First-principles data

Calculations on COOH on Rh(111) in the presence of preadsorbed Cp (1.3 × 10¹⁴ cm⁻²) (1.57 nm² surface supercell) with r2SCAN+rVV10//rev-vdW-DF2 (remark: the same calculation in rev-vdW-DF2 missed its lab check on clean surfaces; the slab's lower magnetic state isn't used) yield an E_f [H2O(g)/CH4(g)/H2(g) reference] of 1.13 eV.